First-principles data

P4₂/mnm MgF₂(101)/Pnma BaCO₃(100) interface by r2SCAN+rVV10 -> work of separation (WoS) 0.833 J m-2, shortest interatomic distance across the interface 2.04 Å, interface dipole potential 1.17 eV
Fm-3m HfC(100)/Imm2 Cu₂SnTe₃(010) interface by r2SCAN+rVV10 -> work of separation (WoS) 1.00 J m-2, shortest interatomic distance across the interface 1.91 Å, ΔΦ (HfC relative to Cu₂SnTe₃) -0.371 eV